Al(CH$_{3}$)$_{2}$Cl(ads) on θ-CuAl$_{2}$(001) (Al-term., 6.8 I/nm² preadsorbed), 1.46 nm² of surface per periodic cell
functional: rev-vdW-DF2
Al-C bond length within the adsorbate: 1.96 Å
Al-Cl bond length within the adsorbate: 2.17 Å